DFT results

crystal & symmetry & method & net spin moment [Bohr magnetons per atom] \\
\hline
Ca2Ti3O8 & C2/m & r2SCAN & 0.00 \\
Li$_3$PS$_4$ & Pna2$_1$ & r2SCAN & 0.00 \\
Bi$_2$CaO$_2$F & P$\bar{3}$m1 & r2SCAN+rVV10 & 0.00 \\
La3ZnBr3 & Pm-3m & r2SCAN & 0.00 \\
Sr2CaTeO6 & P21/c & r2SCAN & 0.00 \\
CuLi$_2$Ge & Fm$\bar{3}$m & r2SCAN & 0.00 \\
HgTl2 & I4/mmm & r2SCAN & 0.00 \\
MoTaKO$_6$ & Pm & r2SCAN & 0.00 \\
Cu$_2$O$_2$S & I$\bar{4}$ & r2SCAN & 0.00 \\
MoTa$_2$H$_2$ & C2 & r2SCAN & 0.00 \\
InZnPt$_4$Si & P4/mmm & r2SCAN & 0.00 \\
HgLa$_2$O$_4$ & P$\bar{3}$m1 & r2SCAN & 0.00 \\
Zn$_3$CuRhCa & P$\bar{6}$m2 & r2SCAN & 0.00 \\
ReNb$_2$KSe$_6$ & P$\bar{6}$ & r2SCAN+rVV10 & 0.00 \\
Bi$_3$Ac$_4$Po & R$\bar{3}$m & r2SCAN+rVV10 & 0.00 \\
Al$_4$Na$_3$KSi$_4$O$_{16}$ & I$\bar{4}$ & r2SCAN & 0.00 \\